Calculated properties

| Crystal | Symmetry | Case | Method | Result |
|---|---|---|---|---|
| P63/mmc V2AlC(0001) on Pnma FeB(001) | - | - | r2SCAN+rVV10 | ideal work of separation (W<sub>sep</sub>) 5.45 J/m^2; d<sub>min</sub> (film–substrate) 2.12 Å; work function difference (V<sub>2</sub>AlC minus FeB) 0.22 eV |
| Li3Rh2US6 | C2/m | - | r2SCAN shifted to the HSE06 gap | direct absorption coefficient at 589 nm 4.2 per μm |
| gamma-indium(III) selenide | P6<sub>1</sub> | CB electrons | r2SCAN + SOC | thermopower at 300 K for a doping level of 1e+20 cm⁻³ -25 μV/K |
| K6OBr3 | R-3c | - | r2SCAN+rVV10 | EFG tensor eigenvalue V<sub>zz</sub> for K -3.61 ×10²¹ V/m²; K-site field-gradient asymmetry parameter 0.09; unsigned quadrupole coupling constant (QCC) of K 5.27 MHz; highest nuclear quadrupole resonance frequency of potassium 2.64 MHz; EFG tensor eigenvalue V<sub>zz</sub> for O 0.184 ×10²¹ V/m²; O-site field-gradient asymmetry parameter 0.00 |
| Cd<sub>2</sub>SnSiAs<sub>4</sub> | I-42m | - | HSE06 + SOC | undoped thermopower S at 300 K with relaxation time inversely proportional to the DOS -137 μV/K; undoped thermopower S at 600 K with relaxation time inversely proportional to the DOS -71 μV/K; undoped thermopower S at 900 K with relaxation time inversely proportional to the DOS -48 μV/K |
| I41/amd Sn(101) on P-62m TaN(11-20) | - | - | r2SCAN+rVV10 | work function difference (Sn minus TaN) -0.85 eV |
| ZnV<sub>2</sub>Se<sub>4</sub> | I4<sub>1</sub>/amd | - | r2SCAN meta-GGA | C12 47.7 GPa |
| MgEr on GaN(0001) | - | - | r2SCAN meta-GGA | interfacial energy σ -1.59 J/m^2 |
| Ge<sub>2</sub>As<sub>2</sub>Se<sub>5</sub> | P-3m1 | - | HSE06 + SOC | thermoelectric power of the undoped crystal parallel to the a axis at 300 K -62 μV/K; thermoelectric power of the undoped crystal parallel to the a axis at 600 K -21 μV/K; thermoelectric power of the undoped crystal parallel to the a axis at 900 K -44 μV/K; c-axis Seebeck coefficient α<sub>c</sub> (undoped, T = 300 K) -265 μV/K |
| LiBaP | P6<sub>3</sub>/mmc | - | r2SCAN + SOC | intrinsic thermopower at 600 K -265 μV/K |
| Ag8AuTe6 | R-3 | 197Au Mössbauer spectrum | r2SCAN+rVV10 | Au quadrupole splitting 0.34 mm/s; EFG tensor eigenvalue V<sub>zz</sub> for Au 3.17 ×10²¹ V/m²; Au-site field-gradient asymmetry parameter 0.00 |
| Na<sub>2</sub>CeVO<sub>4</sub> | P2/m | - | r2SCAN+U shifted to the HSE06 gap | direct absorption coefficient at 589 nm 22 per μm |
| PrZn<sub>3</sub>P<sub>3</sub> | P6<sub>3</sub>/mmc | CB electrons | HSE06 hybrid DFT | peak thermoelectric power factor per relaxation time at 300 K 13 ×10¹⁰ W/(m K² s); peak thermoelectric power factor per relaxation time at 600 K 38 ×10¹⁰ W/(m K² s) |
| LaAu<sub>3</sub>F<sub>12</sub> | R-3c | gold-197 Mössbauer spectra | r2SCAN meta-GGA | Au quadrupole splitting -2.07 mm/s; EFG tensor eigenvalue V<sub>zz</sub> for Au -19.4 ×10²¹ V/m²; Au-site field-gradient asymmetry parameter 0.14 |
| Ti5CrGa2 | P-4m2 | - | r2SCAN + SOC | orbital magnetic moment of chromium with spins along the b axis -0.015 μB; orbital moment μ<sub>L</sub> of Cr for spins parallel to the a axis -0.015 μB |
| SrLaCuSe<sub>2</sub>S | Cmcm | - | GW (G₀W₀@r2SCAN) | computed energy gap 2.3 eV |